| compound | symmetry | functional | mean Bader basin volume (Ba) [Å³] | mean Bader basin volume (Co) [Å³] | mean Bader basin volume (Ga) [Å³] | mean Bader basin volume (Al) [Å³] |
|---|---|---|---|---|---|---|
| BaCo₂Ga₃Al₆ | P6/mmm, No. 191 | DFT (r2SCAN) | 26.9 | 22.1 | 18.0 | 14.5 |